With r²SCAN, we obtain for Zn$_{16}$IrZr$_2$ in R3m, rhombohedral a resistivity × MFP, worst axis of 39.0 ×10⁻¹⁶ Ω m².

With r²SCAN+rVV10, we obtain for Bi$_4$In$_2$CaBa$_2$ in C2/m, monoclinic a resistivity × MFP, worst axis of 339 ×10⁻¹⁶ Ω m².

Calculations on ordered PtGa$_{0.5}$Al$_{1.5}$ in Pmc2$_1$, orthorhombic with r²SCAN yield a resistivity × MFP, worst axis of 17.0 ×10⁻¹⁶ Ω m².

Calculations on NiCo$_8$Zr$_3$ in R3m, rhombohedral with r²SCAN yield a resistivity × MFP, worst axis of 26.9 ×10⁻¹⁶ Ω m² and a transport spin polarization of 66 %.

With r²SCAN, we obtain for Sn$_3$Pt$_2$NiSc$_3$ in P$\bar{6}$2m, hexagonal a resistivity × MFP, worst axis of 130 ×10⁻¹⁶ Ω m².

Calculations on Sm3Ru2Ge4 in C2/m with r²SCAN yield a resistivity × MFP, worst axis of 49.9 ×10⁻¹⁶ Ω m².

With r²SCAN, we obtain for ZnPd$_9$Ta$_2$ in P4/mmm, tetragonal a resistivity × MFP, worst axis of 59.2 ×10⁻¹⁶ Ω m².

With r²SCAN, we obtain for Nb$_5$Ta$_6$ in C2/m, monoclinic a resistivity × MFP, worst axis of 6.44 ×10⁻¹⁶ Ω m².

Calculations on NiIr3 in C2/m with r²SCAN yield a resistivity × MFP, worst axis of 12.8 ×10⁻¹⁶ Ω m² and a transport spin polarization of -3 %.

With r²SCAN, we obtain for In$_3$Ag$_2$Ba in C2/m, monoclinic a resistivity × MFP, worst axis of 57.3 ×10⁻¹⁶ Ω m².

Calculations on WMoNi2P4 in P-6m2 with r²SCAN yield a resistivity × MFP, worst axis of 21.4 ×10⁻¹⁶ Ω m².

With r²SCAN+rVV10, we obtain for Ti$_2$BiSe$_6$ in C2/m, monoclinic a resistivity × MFP, worst axis of 105 ×10⁻¹⁶ Ω m².

Calculations on Au8In2Sn in Immm with r²SCAN yield a resistivity × MFP, worst axis of 18.7 ×10⁻¹⁶ Ω m².

With r²SCAN, we obtain for SnZnAg$_6$ in P$\bar{1}$, triclinic a resistivity × MFP, worst axis of 15.5 ×10⁻¹⁶ Ω m².

With r²SCAN, we obtain for Al$_4$Mn in Cm, monoclinic a resistivity × MFP, worst axis of 62.9 ×10⁻¹⁶ Ω m².

Calculations on Ga$_3$RuSc$_2$ in P6$_3$/mmc, hexagonal with r²SCAN yield a resistivity × MFP, worst axis of 29.3 ×10⁻¹⁶ Ω m² and a transport spin polarization of -14 %.

With r²SCAN, we obtain for La2Pt4Al3 in Cmce a resistivity × MFP, worst axis of 32.7 ×10⁻¹⁶ Ω m².

With r²SCAN, we obtain for Zn$_2$PtLa$_5$ in Pbam, orthorhombic a resistivity × MFP, worst axis of 30.6 ×10⁻¹⁶ Ω m².

With r²SCAN, we obtain for PtRh$_3$Y$_2$Si$_4$ in P$\bar{4}$m2, tetragonal a resistivity × MFP, worst axis of 42.4 ×10⁻¹⁶ Ω m².

With r²SCAN, we obtain for CeTc4P2 in Cmmm a resistivity × MFP, worst axis of 50.8 ×10⁻¹⁶ Ω m².

With r²SCAN, we obtain for Pt$_5$NbTi$_4$ in P4/mmm, tetragonal a resistivity × MFP, worst axis of 12.9 ×10⁻¹⁶ Ω m².

With r²SCAN, we obtain for In$_2$Y$_3$La in Pmc2$_1$, orthorhombic a resistivity × MFP, worst axis of 43.0 ×10⁻¹⁶ Ω m² and a transport spin polarization of 25 %.

Calculations on Zn$_2$PtNi$_2$ in C2/m, monoclinic with r²SCAN yield a resistivity × MFP, worst axis of 10.7 ×10⁻¹⁶ Ω m².

With r²SCAN, we obtain for MgCo4Si6 in I-42m a resistivity × MFP, worst axis of 78.7 ×10⁻¹⁶ Ω m².

Calculations on Zn$_2$Au$_2$CeLa$_2$Si$_4$ in Immm, orthorhombic with r²SCAN yield a resistivity × MFP, worst axis of 58.5 ×10⁻¹⁶ Ω m² and a transport spin polarization of -6 %.

With r²SCAN, we obtain for Y6C3Cl5 in C2/m a resistivity × MFP, worst axis of 499 ×10⁻¹⁶ Ω m².

With r²SCAN, we obtain for W$_5$N$_6$ in P6$_3$/mcm, hexagonal a resistivity × MFP, worst axis of 84.0 ×10⁻¹⁶ Ω m².

Calculations on Zr2Ti4In3N3 in C2/c with r²SCAN yield a resistivity × MFP, worst axis of 26.2 ×10⁻¹⁶ Ω m².

With r²SCAN, we obtain for Ir$_3$CoFe in R3m, rhombohedral a resistivity × MFP, worst axis of 16.3 ×10⁻¹⁶ Ω m² and a transport spin polarization of 3 %.

Calculations on Ga$_4$RhSc$_5$ in P4/mmm, tetragonal with r²SCAN yield a resistivity × MFP, worst axis of 30.8 ×10⁻¹⁶ Ω m².

Calculations on NiAs-type TiSb in P6$_3$/mmc, hexagonal with r²SCAN yield a resistivity × MFP, worst axis of 37.8 ×10⁻¹⁶ Ω m².

Calculations on Th$_5$Ge$_4$As in I4/m, tetragonal with r²SCAN yield a resistivity × MFP, worst axis of 34.3 ×10⁻¹⁶ Ω m².